Simulation summary

With r2SCAN+rVV10//rev-vdW-DF2, we obtain for the reaction Ru(acac)2(CO)2(g) + 2 Al(CH3)3(g) → Ru(s) + 2 Al(acac)(CH3)2(g) + 3/4 Hacac(g) + 1/4 CO2(g) (Hacac: acetylacetone (enol), acac: acetylacetonate) (remark: this method missed its lab check, putting depositions too far uphill) a ΔE_rxn (electronic) of -4.72 eV, a Gibbs reaction energy at 200 °C, all gases at 1 bar each of -4.25 eV, a Gibbs reaction energy at 300 °C, all gases at 1 bar each of -4.18 eV and a Gibbs reaction energy at 400 °C, all gases at 1 bar each of -4.11 eV.
With rev-vdW-DF2, we obtain for the reaction 2 Zn(C2H5)2(g) + MoO2I2(g) → Mo(s) + 2 Zn(C2H5)I(g) + C2H4(g) + 2 CO(g) + 3 H2(g) (remark: this method missed its lab check, putting depositions too far uphill) a ΔE_rxn (electronic) of 3.11 eV, a Gibbs reaction energy at 200 °C, all gases at 1 bar each of -0.75 eV, a Gibbs reaction energy at 300 °C, all gases at 1 bar each of -1.41 eV and a Gibbs reaction energy at 400 °C, all gases at 1 bar each of -2.07 eV.